Ge(110) capped by a monolayer of H, one on each topmost Ge, etch step (*Ge)(*GeH)2GeCl + Cl2(g) → (*GeH)2GeCl2 + *GeCl (Cl2 breaking the Ge-Ge back bond), in-plane supercell area: 1.36 nm2; r2SCAN+rVV10; change in zero-point energy from the separated reactants to the product: 0.03 eV
amorphous Si2N2O with 1.7 NH2, 3.4 OH and 3.4 NH per nm², etch step (*NH)2(*O)Si(OH) + H2O(g) + H2O(g) → (*NH)(*O)Si(OH)2 + *NH2 + H2O(g) (H2O breaking the Si-N back bond, with a second H2O as the proton's relay), at the Si that starts bonded to O at 1.62, O at 1.66, N at 1.70 and N at 1.73 Å, whose 1.73 Å bond breaks, 1.18 nm² cell; r2SCAN+rVV10 (remark: its edge-sharing tetrahedra may be unusually reactive; one patch of a glass that a learned potential made; one site of one small amorphous model; the surface is metastable, as it has a lower form); vibrational zero-point energy of the separated products relative to that of the separated reactants: 0.13 eV
otherwise uncovered (110) surface of AlAs, reaction AsH2* + H* → AsH* + H2(g) (elimination from an adsorbed fragment; the group's H leaves with the other site's H, and its As atom bonds to that site) at two bonded surface atoms (Al-AsH2 and As-H), 1.36 nm² simulation cell; r2SCAN+rVV10; zero-point vibrational contribution to the energy of reaction to the separated products: -0.13 eV
a-La2O3, reaction La-O + NH3 → La-NH2 + H-O of one molecule with one La-O bond, one typical reaction site, bond length 2.36 Å, first shell of the attacked La: 6 O, of the leaving O: 4 La at 100°, 120° and 133° to the bond; r2SCAN+rVV10 (remark: a learned potential made the glass; other bonds change too; the attacked bond doesn't fully break); zero-point vibrational energy correction to the reaction energy (isolated molecule and bare glass as reactants): 0.06 eV
a-Si3N4 with 4.3 NH2/nm² and 4.3 NH/nm², etch step (*N)SiF3 + HF(g) + NH3(g) → *NH + NH3(g) + SiF4(g) (HF breaking the last Si-N back bond, with NH3 as the proton's relay; once the site has reacted with 2 HF), initial coordination shell of the reacting Si: 3 F at 1.58, 1.58 and 1.58 Å plus 1 N at 1.67 Å, scissile bond 1.67 Å, supercell area 1.16 nm²; r2SCAN+rVV10 (remark: its edge-sharing tetrahedra may be unusually reactive; one patch of a glass that a learned potential made; one site of one small amorphous model; the surface is metastable, as it has a lower form); vibrational zero-point energy of the separated products relative to that of the separated reactants: 0.08 eV
a-HfSiO4, reaction Si-O + HCl → Si-Cl + H-O of one molecule with one Si-O bond, one site chosen for a low-lying TS, bond length 1.61 Å, attacked Si neighbors: 4 O, leaving O neighbors: 1 Si + 1 Hf, Si–O–Hf angle: 109°; r2SCAN+rVV10 (remark: a learned potential made the glass; other bonds change too; the molecule splits at another bond first; the attacked bond doesn't fully break); zero-point vibrational energy correction to the reaction energy (isolated molecule and bare glass as reactants): 0.14 eV
a-SrTiO3, reaction Sr-O + HCl → Sr-Cl + H-O of one molecule with one Sr-O bond, for cleavage of one typical Sr–O bond of length 2.59 Å, Sr center bound to 7 O, departing O bound to 1 Ti and 3 Sr, angles at O of 89°, 97° and 110° to the bond; r2SCAN+rVV10 (remark: a learned potential made the glass; other bonds change too; the molecule falls apart with no barrier; includes a lasting rearrangement of the glass); zero-point vibrational energy correction to the reaction energy (isolated molecule and bare glass as reactants): 0.15 eV
pristine AlN(10-10), etch step SOCl2(g) → Cl (on 1 Al) + SOCl (on 1 Al and 1 N), with the surface's Al-N formed, and Al-N parted (SOCl2 breaking its S-Cl bond), lateral cell size: 0.93 nm²; r2SCAN+rVV10 (remark: a lower product lies off this path; crowded by its periodic images); zero-point vibrational energy (ZPVE) contribution to the reaction energy from isolated reactants to product: 0.03 eV
α-cristobalite SiO2(101) surface with a single-silanol density of 4.9 nm⁻², reaction O-SiHCl2* + OH → O-SiHCl(OH)* + Cl (ligand's substitution by a radical; following O-H* + SiHCl3 → O-SiHCl2* + HCl; the grafted Si is bonded to one O of the surface), 1.63 nm² simulation cell; r2SCAN+rVV10; zero-point vibrational contribution to the energy of reaction, from isolated reactants to isolated products: 0.13 eV
otherwise bare Si(001)-2×1 surface with rebonded SB-type steps, reaction Br* + H* → HBr(g) (recombinative desorption) at the two atoms of the upper terrace's last dimer (Si-Br and Si-H), 4.73 nm² simulation cell; r2SCAN+rVV10 (remark: other bonds change too; the steps were kept buckled, though a level form with spins is lower in some methods); zero-point vibrational contribution to the energy of reaction to the separated products: -0.09 eV